First-principles data

DFT-PBE run on HfSn3O8 (space group C2/m) finished: hole eff. mass (directional harmonic avg.) = 1.618 mₑ
DFT (LDA) run on TlLiI2 (space group No. 123) finished: hole eff. mass (directional harmonic avg.) = 0.462 mₑ
DFT-PBE run on LaBiSc2O6 (space group No. 156) finished: hole eff. mass (directional harmonic avg.) = 1.626 mₑ
DFT-PBEsol run on Al4PAs2Sb (space group No. 25) finished: hole eff. mass (directional harmonic avg.) = 0.345 mₑ, shear modulus (VRH average) = 37.62 GPa, Hill Young's modulus EH = 95.64 GPa, Hill-averaged Poisson ratio = 0.271, calculated Vickers hardness (empirical relation) = 5.680 GPa
PBE+U run on MgZnGa4O8 (space group No. 216) finished: hole eff. mass (directional harmonic avg.) = 2.228 mₑ
DFT-PBE run on half-Heusler HfNiSi finished: hole eff. mass (directional harmonic avg.) = 0.676 mₑ
DFT-PBEsol run on AgTlS (space group No. 62) (remark: doubtful: the gap is so narrow that the bands may be inverted) finished: hole eff. mass (directional harmonic avg.) = 0.571 mₑ
DFT-PBEsol run on 4H-SiC finished: hole eff. mass (directional harmonic avg.) = 0.623 mₑ [measured: hole mass 1 m_e (4H, density-of-states)]
DFT-PBEsol run on KSnF3 (space group No. 221) finished: hole eff. mass (directional harmonic avg.) = 0.209 mₑ, shear modulus (VRH average) = 13.62 GPa, Hill Young's modulus EH = 37.05 GPa, C11 = 90.08 GPa, C12 = 21.06 GPa
vdW-DF-C09 run on PbSrZrSnO6 (space group No. 123) finished: hole eff. mass (directional harmonic avg.) = 1.458 mₑ
DFT-r2SCAN run on Ga2AlSb3 (space group No. 119) finished: hole eff. mass (directional harmonic avg.) = 0.109 mₑ, shear modulus (VRH average) = 33.91 GPa, Hill Young's modulus EH = 84.16 GPa, C11 = 105.1 GPa, C12 = 19.24 GPa
DFT (LDA) run on SnMgO2 (space group No. 99) finished: hole eff. mass (directional harmonic avg.) = 1.598 mₑ